Calculated properties

FeCo$_2$ (P$\bar{6}$m2, #187), +2.4% (0001) biaxial strain by DFT (r2SCAN) → density of states within about 0.2 eV of the Fermi level 1.159 states/eV per atom, spin polarisation near the Fermi level -78.12 %, largest spin moment on one atom 2.690 μB
TaNbSiGe (Pmm2, #25), at a pressure of 6 GPa by DFT (r2SCAN) → density of states within about 0.2 eV of the Fermi level 0.328 states/eV per atom
BePbCTe (I212121) by r²SCAN+D3(BJ) → density of states within about 0.2 eV of the Fermi level 0.362 states/eV per atom
TaHfS2Se2 (P-6m2), at the lattice parameters of TaMoS2Se2 by rev-vdW-DF2 → density of states within about 0.2 eV of the Fermi level 0.593 states/eV per atom
B2 TiPd by DFT (r2SCAN) → density of states within about 0.2 eV of the Fermi level 1.440 states/eV per atom, mean Fermi velocity 3.748 10⁵ m/s
HfWS$_4$ (C2/m, #12) by rev-vdW-DF2 → density of states within about 0.2 eV of the Fermi level 0.500 states/eV per atom
ZrSi$_3$ (I4/mmm, #139), fixed ZrGa$_3$ cell by DFT (LDA) → density of states within about 0.2 eV of the Fermi level 0.537 states/eV per atom, mean Fermi velocity 5.258 10⁵ m/s
BaNi2GaSi (I4mm) by RPBE → density of states within about 0.2 eV of the Fermi level 0.506 states/eV per atom
WN (tungsten mononitride) (P6$_3$/mmc, #194) by DFT (PBEsol) → density of states within about 0.2 eV of the Fermi level 0.385 states/eV per atom, mean Fermi velocity 8.318 10⁵ m/s, shear modulus (Hill average) 251.2 GPa, Young's modulus (Hill average) 625.7 GPa, energy relative to the wurtzite structure -180.7 meV/atom; vs measured: WN (phase not stated): Young's modulus = 390 GPa (single crystal)
NaTi$_2$CAs (P4mm, #99) by WC (remark: doubtful) → density of states within about 0.2 eV of the Fermi level 0.432 states/eV per atom
Ag$_3$Cu$_2$NiSn$_2$ (R3m, #160), at a pressure of 8 GPa by DFT (LDA) → density of states within about 0.2 eV of the Fermi level 0.337 states/eV per atom
B2 nickel monoaluminide (Pm$\bar{3}$m, #221), at a pressure of 12 GPa by rSCAN → density of states within about 0.2 eV of the Fermi level 0.373 states/eV per atom, mean Fermi velocity 7.899 10⁵ m/s